Q: What does HSE give for the neutral Y vacancy ($\mathrm{V_{Y}}$) (site 1 of 2) in Y$_{4}$SnN$_{2}$S in P$\bar{6}$m2, hexagonal (cell size N$_{atoms}$ = 32)?
A: The DOS within ~0.4 eV of E$_{F}$ is 0.282 states/eV per atom.